Computed values

Q: What does HSE give for Ti on Hf's site near the interface of monoclinic HfO2(001) on amorphous SiO2 (0.8 Å into the monoclinic HfO2 from interface 2, at a site bonded to 7 O) (remark: one site in one model)?
A: The total spin moment in charge state -1 is 1 Bohr magnetons, the shortest bond length of the Ti atom, to O, charge state -1 is 1.826 Å, the intrinsic atomic orbital charge, Ti atom, q = -1 is 1.42 e and the largest Hirshfeld-projected spin on any one atom, an Ti atom, charge state -1 is 0.89 Bohr magnetons.

Task: estimate the HSE result for a Si vacancy near the interface of SiO2 on 4H-SiC(1-100) (3.7 Å into the 4H-SiC from interface 1, at a site bonded to 4 C) (remark: one site in one model; the defect moves or rebonds away from this site).
Answer: total spin moment in charge state +1 1 Bohr magnetons, closest C–C distance across the vacancy at charge +1 1.56 Å and largest Hirshfeld-projected spin on any one atom, an C atom, charge state +1 0.47 Bohr magnetons

Q: What does HSE give for substitutional B on the Si site with added H near the SiO₂/Si(001) interface (in the silicon, 7.8 Å away from interface 1) (remark: one site in one model)?
A: The total spin moment in charge state 0 is 0.00 Bohr magnetons.